## Hf(HN(CH3)2)CpN adsorbed on Hf/N-terminated HfN(100)
rev-vdW-DF2 results
longest Hf-C bond length in the adsorbate: 2.67 Å
longest intra-adsorbate C-C bond length: 1.44 Å